Computed values

At the GGA-PBEsol level, Ag5Cu [Amm2] shows a bulk modulus of 123 GPa. At the GGA-PBEsol level, VNi2Ga [I4/mmm] shows a bulk modulus of 206 GPa. At the GGA-PBEsol level, BaRuIrAs2 [I-4m2] shows a bulk modulus of 91 GPa. According to EAM (force field), Al₆W₅ [Cmmm] has a bulk modulus of 142 GPa. At the rVV10 level, TiSTe [P2/m] shows a bulk modulus of 36 GPa. At the PET-OMat-S (machine-learned potential) level, Hf4Ta4GaSi3 [P2] shows a bulk modulus of 164 GPa. According to r²SCAN, Sn₇Si₅ [Cm] has a bulk modulus of 50 GPa. At the PET-OMat-S (machine-learned potential) level, CuNi₄CoWMo [I4mm] shows a bulk modulus of 220 GPa.